Simulation summary

Ru2TiIn (P4/mmm) / r2SCAN / volume-specific absorption cross-section σ_abs/V of a small sphere in H₂O (400–700 nm) 8.2 μm²/μm³ / volume-specific absorption cross-section σ_abs/V of a small sphere in H₂O (700–1350 nm) 5.2 μm²/μm³
Ca5Zn4In (P4/mmm) / r2SCAN / volume-specific absorption cross-section σ_abs/V of a small sphere in H₂O (400–700 nm) 30 μm²/μm³ / volume-specific absorption cross-section σ_abs/V of a small sphere in H₂O (700–1350 nm) 7.8 μm²/μm³